Calculations on an O atom (bonded to 3 Ga and 1 Zn at 1.94 to 2.09 Å) in amorphous Ga-Zn oxide (Ga:Zn = 2:1) (defect-free, quenched sample 6) with r2SCAN with semicore states (remark: such values missed their lab check; a learned potential made the glass; the sign means little, as η is near 1) yield a quadrupole coupling C_Q of ¹⁷O of 2.91 MHz.

With LAK on r2SCAN geometries, we obtain for an O atom (bonded to 1 Ga and 3 Zn; 2.48 Å from the defect) at an O vacancy with one H 3.9 Å away (charge -1; as H on metal; the missing O was bonded to 1 In and 2 Ga; the metals nearest to the vacant site are In at 1.4 Å, Ga at 1.7 Å, Zn at 2.2 Å, Ga at 2.8 Å and Zn at 3.6 Å) in a-In–Ga–Zn–O with cation ratio In:Ga:Zn = 1:2:1 (remark: such values missed their lab check; a learned potential made the glass; metals trap two of the electrons, and in HSE06 such forms are almost never as stable as charge +1; the sign means little, as η is near 1) a quadrupole coupling C_Q of ¹⁷O of 2.19 MHz.

With LAK on r2SCAN geometries, we obtain for an O atom (bonded to 3 In and 1 Ga at 1.94 to 2.34 Å) in amorphous InGaO_x (In/Ga = 3/1) (defect-free, quenched sample 8) (remark: such values missed their lab check; a learned potential made the glass) a quadrupole coupling C_Q of ¹⁷O of 2.63 MHz.

With HSE06 on r2SCAN geometries, we obtain for an O atom (bonded to 4 In; 2.64 Å from the defect) at interstitial H (charge +1; as a hydroxyl; nearest metals In at 2.6 Å, In at 2.6 Å, In at 2.6 Å, In at 2.7 Å and In at 2.8 Å) in amorphous In2O3 (a-In2O3) (remark: such values missed their lab check; a learned potential made the glass; the sign means little, as η is near 1) a quadrupole coupling C_Q of ¹⁷O of -2.14 MHz.

With r2SCAN, we obtain for an O atom (bonded to 1 In and 2 Zn; to 2 In and 2 Zn without the defect; 2.11 Å from the defect) at an O vacancy holding two H (charge 0; as two H on metals; the missing O was bonded to 1 In and 2 Zn; nearest metals Zn at 2.0 Å, In at 2.1 Å, Zn at 2.3 Å, In at 3.4 Å and In at 3.4 Å) in amorphous InZnO_x (In/Zn = 2/1) (remark: such values missed their lab check; a learned potential made the glass) a quadrupole coupling C_Q of ¹⁷O of 4.54 MHz and a field-gradient asymmetry η of 0.40.

With r2SCAN, we obtain for an O atom (neighbours In at 2.04 Å (which has 5 O), In at 2.10 Å (6 O), In at 2.34 Å (4 O); 1.99 Å from the defect) at an O vacancy holding one H (charge -1; as H on metal; the missing O was bonded to 3 In and 1 Ga; nearest metals Ga at 2.0 Å, In at 2.3 Å, In at 2.3 Å, In at 2.4 Å and Ga at 2.8 Å) in a-In–Ga–Zn–O with cation ratio In:Ga:Zn = 2:3:1 (remark: such values missed their lab check; a learned potential made the glass; it may ionize in a larger cell; metals trap two of the electrons, and in HSE06 such forms are almost never as stable as charge +1; includes a lasting rearrangement of the glass) a quadrupole coupling C_Q of ¹⁷O of -4.41 MHz and a field-gradient asymmetry η of 0.40.

With LAK on r2SCAN geometries, we obtain for an O atom (neighbours Zn at 1.88 Å (which has 4 O), In at 2.08 Å (6 O), Zn at 2.11 Å (5 O), In at 2.40 Å (6 O); 2.57 Å from the defect) at interstitial H (charge -1; as H on metal; nearest metals Zn at 1.8 Å, In at 1.9 Å, In at 2.9 Å, In at 3.3 Å and In at 3.4 Å) in a-In–Ga–Zn–O with cation ratio In:Ga:Zn = 10:1:1 (remark: such values missed their lab check; a learned potential made the glass; the structure isn't a minimum in HSE06; usually not the lowest form at this charge) a quadrupole coupling C_Q of ¹⁷O of -1.60 MHz and a field-gradient asymmetry η of 0.45.

With LAK on r2SCAN geometries, we obtain for an O atom (bonded to 1 In and 2 Ga at 1.97 to 2.12 Å) in amorphous InGaO_x (In/Ga = 1/2) (defect-free, quenched sample 4) (remark: such values missed their lab check; a learned potential made the glass) a quadrupole coupling C_Q of ¹⁷O of 4.81 MHz.

With r2SCAN, we obtain for an O atom (bonded to 2 In, 1 Ga and 1 Zn; 2.65 Å from the defect) at an O vacancy holding one H (charge -1; as H on metal; the missing O was bonded to 1 Ga and 3 Zn; nearest metals Zn at 1.6 Å, Zn at 1.8 Å, Ga at 1.9 Å, Zn at 2.0 Å and In at 3.4 Å) in amorphous InGaZnO4 (a-InGaZnO4) (remark: such values missed their lab check; a learned potential made the glass; metals trap two of the electrons, and in HSE06 such forms are almost never as stable as charge +1) a quadrupole coupling C_Q of ¹⁷O of 1.72 MHz and a field-gradient asymmetry η of 0.42.

Calculations on an O atom (bonded to 3 In and 1 Zn at 2.10 to 2.45 Å) in amorphous InZnO_x (In/Zn = 1/2) (defect-free, quenched sample 6) with LAK on r2SCAN geometries (remark: such values missed their lab check; a learned potential made the glass) yield a quadrupole coupling C_Q of ¹⁷O of 3.59 MHz.

Calculations on an O atom (bonded to 1 In, 1 Ga and 2 Zn; 2.74 Å from the defect) at an O vacancy with one H 2.2 Å away (charge -1; as H on metal; the missing O was bonded to 1 In and 2 Ga; the metals nearest to the vacant site are Ga at 1.0 Å, Ga at 1.8 Å, In at 2.7 Å, In at 3.0 Å and Zn at 3.4 Å) in amorphous In-Ga-Zn oxide (In:Ga:Zn = 2:1:1) with HSE06 on r2SCAN geometries (remark: such values missed their lab check; a learned potential made the glass; metals trap two of the electrons, and in HSE06 such forms are almost never as stable as charge +1) yield a quadrupole coupling C_Q of ¹⁷O of 3.31 MHz.

Calculations on an O atom (bonded to 2 Ga and 2 Zn; 3.17 Å from the defect) at an O vacancy holding one H (charge +1; as H on metal; the missing O was bonded to 2 Ga and 1 Zn; nearest metals Ga at 1.8 Å, Ga at 1.8 Å, Zn at 2.6 Å, Zn at 3.2 Å and Ga at 3.4 Å) in a-In–Ga–Zn–O with cation ratio In:Ga:Zn = 1:3:6 with HSE06 on r2SCAN geometries (remark: such values missed their lab check; a learned potential made the glass) yield a quadrupole coupling C_Q of ¹⁷O of 2.42 MHz.

With r2SCAN, we obtain for an O atom (bonded to 3 In and 1 Ga; 3.65 Å from the defect) at an O vacancy (charge 0; the missing O was bonded to 2 In and 2 Ga; nearest metals Ga at 1.3 Å, In at 1.9 Å, In at 2.2 Å, Ga at 2.6 Å and Ga at 3.6 Å) in amorphous InGaO_x (In/Ga = 1/1) (remark: such values missed their lab check; a learned potential made the glass) a quadrupole coupling C_Q of ¹⁷O of -3.30 MHz and a field-gradient asymmetry η of 0.59.

Calculations on an O atom (bonded to 2 Ga and 1 Zn at 1.87 to 1.90 Å) in amorphous GaZnO_x (Ga/Zn = 1/2) (defect-free, quenched sample 5) with r2SCAN with semicore states (remark: such values missed their lab check; a learned potential made the glass) yield a quadrupole coupling C_Q of ¹⁷O of 4.56 MHz.

Calculations on an O atom (bonded to 1 In and 3 Zn; to 1 In and 4 Zn without the defect; 2.31 Å from the defect) at an O vacancy (charge +2; the missing O was bonded to 4 Zn; nearest metals Zn at 2.0 Å, Zn at 2.1 Å, Zn at 2.3 Å, Zn at 2.5 Å and Zn at 3.3 Å) in amorphous In-Zn oxide (In:Zn = 1:5) with r2SCAN (remark: such values missed their lab check; a learned potential made the glass; includes a lasting rearrangement of the glass) yield a quadrupole coupling C_Q of ¹⁷O of -2.09 MHz and a field-gradient asymmetry η of 0.70.

With r2SCAN with semicore states, we obtain for an O atom (bonded to 3 Ga at 1.83 to 2.01 Å) (the 4th highest in coupling of 5 such) in amorphous Ga2O3 (a-Ga2O3) (defect-free, quenched sample 6) (remark: such values missed their lab check; a learned potential made the glass) a quadrupole coupling C_Q of ¹⁷O of 4.98 MHz.